Calculated properties

r2SCAN+rVV10 run on B-Ta2O5 (space group C2/c, no. 15) finished: net magnetic moment μ = 0.0 μ_B/atom
HSE06 hybrid DFT run on Ca3Ta2O8 (space group P-1, no. 2) finished: net magnetic moment μ = 0.0 μ_B/atom
r2SCAN meta-GGA run on TaB (space group I41/amd, no. 141) finished: net magnetic moment μ = 0.0 μ_B/atom
HSEsol run on NaLa2AuO6 (space group P21/c) finished: net magnetic moment μ = 0.0 μ_B/atom